trigonal Zn₃Hg₂CdS₆ (space group P3m1, No. 156)
functional: PET-MAD-S 1.6+D3(BJ) (machine-learned potential)
E_form: -0.73 eV per atom

tetragonal AlSc₂N₃ (space group I4/mmm, No. 139), +1.5% uniaxial strain parallel to [001]
functional: GW (G0W0 from r2SCAN)
calculated VBM–CBM gap: 1.43 eV

trigonal Zr₂O (space group P3̄m1, No. 164)
functional: DFT (r2SCAN)
cell volume per atom: 16.1 Å3/atom

PtMn (space group P4/mmm), +0.75% biaxial strain in the (110) plane
functional: DFT (r2SCAN)
unit-cell edge length a: 2.840 Å
c-axis length: 3.689 Å
density ρ: 13.95 g/cm³
average nearest-neighbour interatomic distance: 2.716 Å
shortest Pt nearest-neighbour distance: 2.716 Å
maximum first-shell bond length around platinum: 2.840 Å
experimental value: unstrained PtMn (L1_0, P4/mmm): a = 2.83, c = 3.665 Å (primitive tetragonal cell)

trigonal MgRaPH (space group P3m1, No. 156), +0.5% equibiaxial strain in (0001)
functional: hybrid DFT (HSE06)
lowest zone-centre optic mode frequency (negative when imaginary): 119.1 1/cm

orthorhombic MnZr₂Ta (space group Immm, No. 71)
functional: DFT (r2SCAN)
remark: without LO-TO splitting
highest Γ-point phonon frequency: 259 1/cm

zinc-blende InP (space group F-43m), +0.8% uniaxial strain along [110]
functional: PET-MAD-S 1.6 (machine-learned potential)
energy difference ΔE with respect to the unstrained lattice: 0.290 meV/atom
uniaxial stress (tension positive): 0.550 GPa

MgAu2SiSe4 (space group Pmn21)
functional: DFT (r2SCAN)
E_form: -0.51 eV per atom